First-principles data

| crystal | symmetry | method | direct absorption onset at α = 1 μm⁻¹ [eV] | calculated absorption onset energy minus bandgap [eV] | direct absorption onset at α = 10 μm⁻¹ [eV] | direct absorption coefficient at 589 nm [per μm] | ideal solar cell efficiency for a 0.5 μm thick absorber with direct absorption only [%] |
|---|---|---|---|---|---|---|---|
| Cl$_{6}$IrNiRb | P312, No. 149 | r2SCAN+U+rVV10 shifted to the HSE06 gap | 3.68 | 0.08 | 4.00 | 0.00 | 0.6 |
| Br$_{3}$Cl$_{3}$Na$_{8}$O | R$\bar{3}$m, No. 166 | r2SCAN+rVV10 shifted to the HSE06 gap | 4.04 | 0.26 | 5.81 | 0.00 | 0.1 |
| O$_{5}$Ta$_{2}$ | C2/m, No. 12 | r2SCAN shifted to the HSE06 gap | 4.73 | 0.90 | 4.86 | 0.00 | 0.0 |
| C$_{9}$H$_{11}$IO$_{3}$ | P$\bar{1}$, No. 2 | r2SCAN+rVV10 shifted to the HSE06 gap | 5.17 | 0.12 | 6.23 | 0.00 | 0.0 |
| CdCs$_{3}$I$_{5}$ | Pnma, No. 62 | r2SCAN+rVV10 shifted to the HSE06 gap | 4.02 | 0.13 | 4.47 | 0.00 | 0.0 |
| Cl$_{8}$PbSr$_{3}$ | I4/mmm, No. 139 | r2SCAN+rVV10 shifted to the HSE06 gap | 5.89 | 0.47 | 5.93 | 0.00 | 0.0 |
| SrPtO3 | Cmcm | r2SCAN shifted to the HSE06 gap | 2.95 | 0.14 | 3.66 | 0.00 | 5.1 |
| CHf$_{2}$N$_{4}$ | P$\bar{3}$m1, No. 164 | r2SCAN shifted to the HSE06 gap | 4.22 | 0.68 | 4.73 | 0.00 | 0.0 |
| O$_{9}$Sr$_{4}$Ta$_{2}$ | P$\bar{3}$c1, No. 165 | r2SCAN shifted to the HSE06 gap | 6.05 | 0.27 | 6.28 | 0.00 | 0.0 |
| K2CaCoF6 | P2/m | r2SCAN+U shifted to the HSE06 gap | 7.29 | 2.13 | 7.43 | 0.00 | 0.0 |
| BaF$_{6}$InMo | P$\bar{3}$, No. 147 | r2SCAN+U shifted to the HSE06 gap | 2.94 | 0.18 | 3.07 | 0.00 | 4.9 |
| Sr2BN2Br | R-3m | r2SCAN shifted to the HSE06 gap | 5.06 | 1.52 | 5.45 | 0.00 | 0.0 |
| ferroelectric AsH$_{2}$O$_{4}$Rb | - | r2SCAN shifted to the HSE06 gap | 6.35 | 0.30 | 7.19 | 0.00 | 0.0 |
| C4H9Cl3Sn | P21/m | r2SCAN+rVV10 shifted to the HSE06 gap | 4.57 | 0.07 | 4.65 | 0.00 | 0.0 |
| CsS$_{4}$TlW | P2$_{1}$/m, No. 11 | r2SCAN+rVV10 shifted to the HSE06 gap | 2.87 | 0.13 | 3.12 | 0.00 | 5.8 |
| Ge$_{2}$O$_{11}$Rb$_{3}$U$_{2}$ | P2$_{1}$/c, No. 14 | r2SCAN+U shifted to the HSE06 gap | 4.80 | 1.66 | 5.05 | 0.00 | 0.1 |
| Ge$_{2}$Li$_{2}$O$_{5}$ | Ccc2, No. 37 | r2SCAN shifted to the HSE06 gap | 5.53 | 0.20 | 6.50 | 0.00 | 0.0 |
| Zn2P2O7 | C2 | r2SCAN shifted to the HSE06 gap | 6.56 | 0.60 | 7.34 | 0.00 | 0.0 |
| BiBr$_{8}$RbZn$_{2}$ | R$\bar{3}$, No. 148 | r2SCAN+rVV10 shifted to the HSE06 gap | 3.75 | 0.16 | 4.05 | 0.00 | 0.4 |
| N$_{2}$O$_{4}$ | P$\bar{1}$, No. 2 | r2SCAN+rVV10 shifted to the HSE06 gap | 4.05 | 0.04 | 4.92 | 0.00 | 0.0 |
| RbAuBr2 | R-3m | r2SCAN+rVV10 shifted to the HSE06 gap | 5.04 | 0.56 | 5.65 | 0.00 | 0.0 |
| K$_{4}$W$_{2}$O$_{6}$S$_{2}$·3H$_{2}$O | C2/c, No. 15 | r2SCAN shifted to the HSE06 gap | 5.10 | 0.03 | 5.20 | 0.00 | 0.0 |